First-principles data

tetragonal La$_2$SF$_4$ (P4$_2$/mnm); r2SCAN meta-GGA; electrons per atom (filled shells, La 5d) 1.1; band centre from the valence band top (filled shells, La 5d) -3.41 eV; electrons per atom (filled shells, La 4f) 0.2; band centre from the valence band top (filled shells, La 4f) -2.63 eV; electrons per atom (filled shells, S 3p) 4.7; band centre from the valence band top (filled shells, S 3p) -0.65 eV
orthorhombic LuFeH$_5$ (Cmcm); r2SCAN meta-GGA; electrons per atom (filled shells, Lu 5d) 2.0; band centre from the valence band top (filled shells, Lu 5d) -3.97 eV; electrons per atom (filled shells, Lu 4f) 14; band centre from the valence band top (filled shells, Lu 4f) -4.31 eV; electrons per atom (filled shells, Fe 3d) 7.1; band centre from the valence band top (filled shells, Fe 3d) -1.22 eV